DFT results

[ωB97X-D3(BJ)] the gas-phase addition Mo((CH3)3CN)2Cl2 + Si2H6 → Mo(SiH3NC(CH3)3)((CH3)3CN)(SiH3)Cl2: Hirshfeld charge on the Mo in the first reactant = 0.70 e, Si-Si distance (reacting bond in the second reactant) = 2.33 Å, Si-Si Mayer bond order (reacting bond in the second reactant) = 0.95, Hirshfeld charge on the Si at the reaction site in the second reactant = 0.2 e